Calculations on the (100) facet of AuRb3I2 [I4/mmm] (film thickness 5.1 Å) with WC yield a calculated band gap of 3.51 eV.

With DFT-r2SCAN, we obtain for the (010) facet of ordered Hf0.6Ti0.4C [Immm] (film thickness 6.8 Å) a surface energy of 1.81 J/m².

Calculations on Y3Ag2Al [P4/mmm] with DFT-r2SCAN yield a volume of 23.7 Å³ per atom.

Calculations on the (110) surface of CdSn3Se4 [P4/mmm] (5.9 Å film) with DFT-r2SCAN yield an ionization potential of 4.42 eV.

With DFT-PBEsol, we obtain for a neutral molybdenum-on-niobium antisite (Mo_Nb) in MoNbZrN3 [P-3m1] (48-atom supercell, referenced to the pure elements) a defect formation energy of 1.79 eV.

Calculations on the (001) facet of CrAsTe [P2_13] (film thickness 12.5 Å) with TASK yield a largest spin moment on one atom of 3.546 μB.

With DFT-r2SCAN, we obtain for the (010) surface of Al5PAsSb3 [Imm2] (4.2 Å film) a surface energy of 0.58 J/m².

Calculations on a sheet of SnZrBr6 [C2/m] (2 layers) with HISS+SOC yield an ionization potential of 7.05 eV.

Calculations on the (001) facet of AgErTe2 [P-42_1m] (film thickness 9.4 Å) with PBEsol+D3(BJ)+U+SOC (remark: doubtful: it includes the strain energy of another functional's geometry) yield a surface energy of 0.68 J/m².

With DFT-r2SCAN, we obtain for the (010) facet of AlAu2Pd3 [Cmmm] (film thickness 18.6 Å) a density of states within about 0.2 eV of the Fermi level of 0.281 states/eV per atom.

Calculations on the (110) facet of Al4NiPtRu2 [P4/mmm] (film thickness 4.3 Å) with DFT-HSE06 yield a work function of 4.97 eV.

Calculations on Pt2CoFe5 [I4/mmm] with SOGGA yield a density of states within about 0.4 eV of the Fermi level of 1.148 states/eV per atom, a spin polarisation near the Fermi level of -30.51 % and a largest spin moment on one atom of 2.614 μB.

When bulk RhLaP (I41md) is measured, the band gap is 0 eV (a metal, no gap). Calculations on the (110) facet of RhLaP [I4_1md] (film thickness 7.2 Å) with DFT-HSE06 yield a calculated band gap of 0.00 eV.

Calculations on the (0001) facet of Rh2Cr [P6_3/mmc] (film thickness 19.1 Å) with DFT-r2SCAN yield a work function of 4.47 eV.

Calculations on W3Ti2Hf3C4 [P3m1] with DFT-r2SCAN yield a density of states within about 0.4 eV of the Fermi level of 0.720 states/eV per atom.

With mTASK, we obtain for the (110) surface of IrSnSe [P21/c] (8.6 Å film) a work function of 4.92 eV.

Calculations on Sn substituting for Ge in rutile GeO2 [P42/mnm] (1 in 16) with r2SCAN+D3(BJ) yield a substitution energy of 0.44 eV.

Calculations on a sheet of Bi2STeI2 [Pm] (1 layer) with HISS+SOC (remark: doubtful) yield an ionization potential of 6.69 eV.

With HSE12s, we obtain for the (001) facet of Ga6PdRu5 [Immm] (film thickness 19.1 Å) a density of states within about 0.2 eV of the Fermi level of 0.346 states/eV per atom.

Calculations on YPt2Ge [P63/mmc] with PET-OMat-S (machine-learned potential) yield a volume of 19.0 Å³ per atom.

Calculations on a neutral H interstitial in ZrVSi2O7 [C2] (33-atom cell, from the pure elements) with SCAN+rVV10 (remark: doubtful: it includes the strain energy of another functional's geometry) yield a defect formation energy of 1.43 eV.

Calculations on substitutional tungsten on the molybdenum site (W_Mo) (4-fold site) in CoRuMoSi3 [R3m] (substitution level 1/6) with DFT-HSE06 yield a substitution energy of 0.33 eV.

Calculations on Hg2NaRbBr6 [R-3] with TASK yield a calculated widest gap near the Fermi level of 3.292 eV and a calculated gap between filled and empty levels of 3.292 eV.

With MS0, we obtain for Ag5Pd6Mg [Cmmm] a density of states within about 0.4 eV of the Fermi level of 0.501 states/eV per atom.

With DFT-HSE06, we obtain for Zn substituting for Pt in RuPt [P4/nmm] (1 in 16) a substitution energy of -0.51 eV.

Calculations on neutral interstitial tellurium (Te_i) in ZnBeTe2 [P3m1] (36-atom supercell, referenced to the pure elements) with PET-MAD-S 1.6 (machine-learned potential) (remark: doubtful) yield a defect formation energy of 2.59 eV.

Calculations on Pt2Sc3 [P-3m1] with DFT-r2SCAN yield a volume of 20.4 Å³ per atom.

Calculations on SrZrAs2O8 [C2/m] with SevenNet-l3i5+D3(BJ) (machine-learned potential) yield an energy of formation of -2.18 eV per atom.

Calculations on Ga2Al2Mn3YO12 [C2/m] with DFT-PBEsol (remark: not the ground state; doubtful) yield a mean electron mass of 1.53 electron masses.

Calculations on Pb substituting for Al in Al2B5N7 [C2] (1 in 6) with DFT-r2SCAN yield a net spin moment of the cell of 1 μB and a largest spin moment on one atom of 0.171 μB.

Calculations on the (110) facet of AgPt [P4/nmm] (film thickness 3.9 Å) with DFT-HSE06 (remark: doubtful: it includes the strain energy of another functional's geometry) yield a surface energy of 1.49 J/m².

With N12-SX, we obtain for Se substituting for S in AgHS [Ama2] (1 in 8) a calculated widest gap near the Fermi level of 1.952 eV and a calculated gap between filled and empty levels of 1.952 eV.